am-HfO2 with a surface OH concentration of 6.7 per nm², Hf atom (bonded to 4 O, and to 3 O of the surface) of intact adsorbed Hf(OMe)4, coverage 0.84 per nm² by r2SCAN+rVV10 (remark: one small patch, and a learned potential made the glass) → shortest Hf–O bond length 2.00 angstrom, maximum Hf–O bond length 2.22 angstrom, minimum Hf–O bond distance to the substrate 2.18 angstrom, distance from Hf to the farthest surface O atom bonded to it 2.32 angstrom, z − z(top heavy atom of the adsorbate-free surface) -1.8 angstrom